Computed values

When GeSiTa in I4mm, #107 is calculated with TPSS, the cell volume per atom is 15 Å3/atom.

We ran r²SCAN+rVV10 on F<sub>2</sub>LiMn<sub>3</sub>S<sub>4</sub> in P-3m1, #164 (uniaxial [11-20] strain of +1%) and found that its length of lattice vector a is 3.393 Å, its lattice parameter c is 15.80 Å, its density is 3.538 g/cm3, its mean nearest-neighbor separation is 2.308 Å, its shortest S–neighbor distance in the first coordination shell is 2.344 Å and its d<sub>max</sub> from S to its first coordination shell is 2.582 Å.

We ran PBEsol on cubic CTa and found that its electron-phonon resistivity at 300 K is 15 micro-ohm cm. As measured, it has a resistivity of 30 μΩ cm (fcc, 293 K).

When FIRb in I4/mmm, #139 is calculated with HSE06, the ΔH<sub>f</sub> is -1.8 eV per atom.

When AgAs<sub>2</sub>AuBa<sub>2</sub> in P-6m2, #187 is calculated with HSE06, the bulk modulus B is 52 GPa.

When BaBi2S2O4 in C2 is calculated with r²SCAN+D3(BJ) (remark: doubtful: it includes the strain energy of another functional's geometry), the ΔH<sub>mix</sub> relative to BaBi<sub>2</sub>O<sub>6</sub> (P-31m) and BaBi<sub>2</sub>S<sub>6</sub> (P-31m) is -12.81 meV per atom.

When C<sub>4</sub>CaS<sub>4</sub> in I4<sub>1</sub>/amd, #141 is calculated with r²SCAN+D3(BJ) (remark: doubtful), the m<sub>h</sub>* (harmonic average over directions) is 1.798 m₀.

When Cu<sub>2</sub>GeTe<sub>3</sub> in Cm, #8 is calculated with HSE06, the cell volume per atom is 27 Å3/atom.

We ran HSE06 on TiVWSi6 in Fmm2 and found that its density of states within about 0.2 eV of the Fermi energy is 0.219 states/eV per atom.

We ran PBEsol on Al<sub>4</sub>GeIr<sub>5</sub> in P4/mmm, #123 ([110] axis strained by +2%, remaining dimensions unchanged) and found that its mean nearest-neighbor separation is 2.597 Å, its shortest Al–neighbor distance in the first coordination shell is 2.577 Å and its d<sub>max</sub> from Al to its first coordination shell is 3.265 Å.

When Be<sub>2</sub>S<sub>2</sub>Se<sub>3</sub>TeZn<sub>4</sub> in C2, #5 is calculated with PET-MAD-S 1.6 (machine-learned potential), the bulk modulus B is 67 GPa.

We ran HSE06 on Mo<sub>2</sub>Ru in I4/mmm, #139 and found that its cell volume per atom is 15 Å3/atom.